Computed values

extra O atom at an interstitial site near the amorphous HfO2/amorphous In2O3 interface, 1.1 Å into the amorphous In2O3 from interface 2, bonded to 2 In + 1 O at charge +2, bonded to 1 Hf + 3 In at charge -2 / DFT (r2SCAN) (remark: one site in one model; one charge is only metastable; the glass itself may hold the carrier; includes a wider rearrangement of the stack; the defect moves or rebonds away from this site; not converged with the cell's size; the same calculation in HSE06 missed its lab check) / thermodynamic transition level ε(0/-1) relative to the valence band maximum of amorphous In2O3: 1.37 eV